First-principles data

| crystal | symmetry | system | observed | method | remark | result |
|---|---|---|---|---|---|---|
| Ag3TeSe2 | Imm2 | (121) surface | - | GGA-PBEsol | perhaps lowered by a distortion | surface formation energy 0.25 J/m^2 |
| Ca2LaNdO4 | Imma | - | - | r²SCAN | - | incompressibility 126 GPa |
| Ac2Cd3Al5 | P-4m2 | spin-orbit: if heavy | - | Ziman's formula (on r2SCAN's electron-phonon coupling, with PBEsol's spin-orbit correction) | - | r2SCAN phonon-limited temperature coefficient of resistivity α at room temperature with any correction for spin-orbit coupling 0.364 % per K |
| Cr₂MoCN₂ | P6₃mc, #186 | - | - | r²SCAN | - | E_f -0.53 eV/atom |
| CuAl₃Sb₂Te₂ | Pmc2₁, #26 | - | - | r²SCAN | - | incompressibility 55 GPa |
| ScNiZn | Cmcm, #63 | - | - | r²SCAN | - | ρ(300 K) 17.2 μΩ cm |
| W2Se3S | P3m1 | (0001) surface | - | r2SCAN+rVV10 | - | surface formation energy 0.20 J/m^2 |
| LiCu₂Si₃P₃S₃ | P31m, #157 | - | - | r²SCAN | - | V/N 18.0 A^3/atom |
| Ta₂CN | P6₃/mmc, #194 | - | - | G₀W₀@r2SCAN | - | hot-electron lifetime at 2 eV (G0W0) 12.8 fs; mean free path for inelastic scattering of 2 eV electrons at the G0W0 level 5.7 nm; mean free path for inelastic scattering of 5 eV electrons at the G0W0 level 0.9 nm; inelastic lifetime τ of 2 eV holes in the G0W0 approximation 4.6 fs; hole IMFP at 2 eV (G0W0) 1.9 nm |
| KSiAsTe | Pca2₁, #29 | - | - | r²SCAN | - | E_f -0.54 eV/atom |
| Sc₁₀Ti₄N₁₅ (332̄) | C2/m, #12 | - | - | r²SCAN | - | surface formation energy 1.32 J/m^2 |
| Hf₂GaC | P6₃/mmc, #194 | - | - | r²SCAN | - | E_f -0.85 eV/atom |
| ErFeC | P4₂/mmc, #131 | - | - | r²SCAN | - | E_f -0.32 eV/atom |
| Na2BaCoO4 | I-42m | - | - | r2SCAN+U | - | volumetric mass density 4.30 g/cm³; energy above the convex hull of competing phases 31 meV atom⁻¹ |
| NbSe₂ | P6₃/mmc, #194 | - | - | GGA-PBEsol | - | E_f -0.89 eV/atom |
| Pb₂SnGeTe₄ (1̄11) | P1, #1 | - | - | r²SCAN | - | surface formation energy 0.23 J/m^2 |
| Li₅Ni₄GaTi₂O₁₂ | C2, #5 | - | - | r²SCAN | - | volumetric mass density 4.98 g/cm³; energy above the convex hull of competing phases 30 meV atom⁻¹; atomisation energy per atom 5.20 eV/atom |
| MgCuSn | F4̄3m, #216 | - | - | r²SCAN | - | difference in reflectivity between polarization directions at a wavelength of 800 nm 0 points |
| Ti2VC3 | P63/mmc | - | - | GGA-PBEsol | - | E_f -0.76 eV/atom |
| In₂Sn | P3̄m1, #164 | - | - | r2SCAN+rVV10 | - | Drude plasma frequency for E ∥ a 10.28 eV; plasma frequency along the b axis 10.28 eV; unscreened plasma frequency along c 9.74 eV; plasma frequency maximized over polarization directions 10.28 eV |
| RhGeTe (001) | Pbca, #61 | - | - | r²SCAN | - | VBM depth below vacuum 5.30 eV |
| BiS₂ | C2/m, #12 | - | - | r2SCAN+rVV10 | - | shear elastic modulus 12 GPa; Young's modulus 31 GPa |
| YAlO3 | Pnma | temperature: 300, grain: 20 | thermal conductivity = 11 W/(m K) (orthorhombic, single crystal, 300 K, undoped) | Boltzmann equation in r2SCAN | - | lattice thermal conductivity (κxx + κyy + κzz)/3 at room temperature (r2SCAN, BTE) 11.39 W m-1 K-1; 300 K lattice thermal conductivity (LTC) in the lowest-κ direction from r2SCAN Boltzmann transport calculations 9.99 W m-1 K-1; κph anisotropy ratio (max/min, 300 K, r2SCAN-BTE) 1.24; r2SCAN BTE mode-averaged phonon linewidth normalized by frequency at room temperature 1.54 %; coherence fraction κC/(κP + κC) at room temperature from r2SCAN BTE calculations 5.33 %; average lattice thermal conductivity at room temperature for a grain size of 20 nm (r2SCAN) 4.1 W m-1 K-1 |
| Ca₄LaBiTa₂O₁₂ (001) | P2₁, #4 | - | - | r²SCAN | - | VBM depth below vacuum 5.24 eV |